DFT results

Within DD-r2SCAN, W on the Si site (W_{Si}) in zincblende silicon carbide (net spin 0 μB at charge +2 and 1 μB at charge +1) (remark: such values missed their lab check) is found to have a Franck–Condon energy EFC in final charge state +2, from the ground-state geometry of initial charge state +1 of 0.33 eV, a Huang–Rhys factor for lattice relaxation after the charge-state change +1 → +2, evaluated in charge state +2 of 3.9, an effective harmonic phonon energy of the q = +2 potential energy curve in the +2/+1 configuration coordinate diagram of 79 meV, a Franck–Condon energy EFC in final charge state +1, from the ground-state geometry of initial charge state +2 of 0.33 eV, a Huang–Rhys factor for lattice relaxation after the charge-state change +2 → +1, evaluated in charge state +1 of 3.9 and an effective harmonic phonon energy of the q = +1 potential energy curve in the +2/+1 configuration coordinate diagram of 78 meV.

Within HISS, Tc on the Si site (Tc_{Si}) in α-quartz silica (net spin 1 μB at charge +2 and 2 μB at charge +1) (remark: such values missed their lab check) is found to have a Franck–Condon energy EFC in final charge state +2, from the ground-state geometry of initial charge state +1 of 1.19 eV, a Huang–Rhys factor for lattice relaxation after the charge-state change +1 → +2, evaluated in charge state +2 of 25, an effective harmonic phonon energy of the q = +2 potential energy curve in the +2/+1 configuration coordinate diagram of 38 meV, a Franck–Condon energy EFC in final charge state +1, from the ground-state geometry of initial charge state +2 of 1.31 eV, a Huang–Rhys factor for lattice relaxation after the charge-state change +2 → +1, evaluated in charge state +1 of 26 and an effective harmonic phonon energy of the q = +1 potential energy curve in the +2/+1 configuration coordinate diagram of 43 meV.

A Ta interstitial (Taᵢ) in alpha-gallium nitride (net spin 0 μB at charge +5 and 1 μB at charge +4) was studied in DFT-r2SCAN (remark: the same atoms are lower as another defect; an unsure charge correction; such values missed their lab check), where its Franck–Condon energy EFC in final charge state +5, from the ground-state geometry of initial charge state +4 equals 0.69 eV, its Huang–Rhys factor for lattice relaxation after the charge-state change +4 → +5, evaluated in charge state +5 equals 23, its effective harmonic phonon energy of the q = +5 potential energy curve in the +5/+4 configuration coordinate diagram equals 25 meV, its Franck–Condon energy EFC in final charge state +4, from the ground-state geometry of initial charge state +5 equals 0.75 eV, its Huang–Rhys factor for lattice relaxation after the charge-state change +5 → +4, evaluated in charge state +4 equals 25 and its effective harmonic phonon energy of the q = +4 potential energy curve in the +5/+4 configuration coordinate diagram equals 26 meV.

Hf on Ga's site next to a vacancy of O in beta-Ga2O3 in C2/m (on the Ga site with 6 O neighbours at a mean 2.00 Å and the O site with 3 Ga neighbours at a mean 1.87 Å, net spin 1 μB at charge +2 and 0 μB at charge +1, in a metastable form at charge +2) was studied in DFT-HSE06 (remark: one charge is never the lowest (negative U); the pair isn't bound at some charges; such values missed their lab check), where its Franck–Condon energy EFC in final charge state +2, from the ground-state geometry of initial charge state +1 equals 1.28 eV, its Huang–Rhys factor for lattice relaxation after the charge-state change +1 → +2, evaluated in charge state +2 equals 48, its effective harmonic phonon energy of the q = +2 potential energy curve in the +2/+1 configuration coordinate diagram equals 22 meV, its Franck–Condon energy EFC in final charge state +1, from the ground-state geometry of initial charge state +2 equals 1.47 eV, its Huang–Rhys factor for lattice relaxation after the charge-state change +2 → +1, evaluated in charge state +1 equals 45 and its effective harmonic phonon energy of the q = +1 potential energy curve in the +2/+1 configuration coordinate diagram equals 28 meV.